First-principles data

Q: What does RPBE ΔSCF on r2SCAN+rVV10 geometries give for a surface Ir atom (bonded to 9 Ir, and to Cl of the adsorbate; 1.2 Å below the adsorbate-free surface's top heavy atom) beside reacted HCl (split into Cl (on Ir) and H (on Ir)) on p(2×2)-O/Ir(111) (0.25 ML, fcc hollow) (coverage 0.98 per nm²) (remark: other products may be lower)?
A: The Ir 4f7/2 core-level binding energy (CLBE, Fermi-level reference, aligned to one measured peak) is 60.59 eV and the EB(Ir 4f7/2) − EB(substrate Ir 4f7/2) is -0.22 eV.